First-principles data

Compound & Symmetry & System & Theory & Remark & Result \\
\hline
monoclinic SbS$_{2}$ & C2/m & vacancy on the S sublattice, lattice site 4i, frac. coords [0.49, 0, 0.68] & r²SCAN+rVV10 with HSE06 band edges & further charges may be stable & (+1/0) donor level above the valence band 0.21 eV; (+1/0) donor level below the conduction band 1.14 eV; (0/−2) transition level above the valence band 0.70 eV; (0/−2) transition level below the conduction band 0.64 eV \\
MgZn3Se4 & P-43m & Se vacancy & HSE06 hybrid DFT & - & (+2/0) transition level above the valence band 1.59 eV; (+2/0) transition level below the conduction band 1.04 eV \\
tetragonal In$_{2}$S$_{3}$ & I4$_{1}$/amd & S self-interstitial & HSE06 hybrid DFT & - & (+3/+2) triple donor level above the valence band 0.17 eV; (+3/+2) triple donor level below the conduction band 1.70 eV; (+2/+1) double donor level above the valence band 1.26 eV; (+2/+1) double donor level below the conduction band 0.60 eV; (+1/0) donor level above the valence band 1.33 eV; (+1/0) donor level below the conduction band 0.54 eV \\
CaInF5 & C2/c & Li on Ca's site & r²SCAN with HSE06 band edges & further charges may be stable & (0/−1) acceptor level above the valence band 2.99 eV; (0/−1) acceptor level below the conduction band 4.38 eV \\
La4SiO8 & Pnma & Zr on La's site, site 4c at 0.01 0.25 0.01 & r²SCAN with HSE06 band edges & - & (+1/0) donor level above the valence band 4.68 eV; (+1/0) donor level below the conduction band 1.02 eV; (0/−1) acceptor level above the valence band 4.86 eV; (0/−1) acceptor level below the conduction band 0.84 eV; (−1/−2) double acceptor level above the valence band 5.22 eV; (−1/−2) double acceptor level below the conduction band 0.48 eV \\
wurtzite AlN & P63mc & Hf on Al's site next to Li on Al's site & HSE06 hybrid DFT & - & (+1/0) donor level above the valence band 0.69 eV; (+1/0) donor level below the conduction band 4.91 eV; (0/−1) acceptor level above the valence band 1.28 eV; (0/−1) acceptor level below the conduction band 4.32 eV \\
orthorhombic Si$_{2}$ON$_{2}$ & Cmc2$_{1}$ & substitutional Sn on the Si site & r²SCAN with HSE06 band edges & - & (+1/0) donor level above the valence band 0.41 eV; (+1/0) donor level below the conduction band 6.20 eV; (0/−2) transition level above the valence band 4.74 eV; (0/−2) transition level below the conduction band 1.87 eV \\
Na8Ga2O7 & P21/c & Si on Ga's site, site 4e at 0.41 0.2 0.23 & HSE06 hybrid DFT & - & (+1/0) donor level above the valence band 3.90 eV; (+1/0) donor level below the conduction band 0.07 eV \\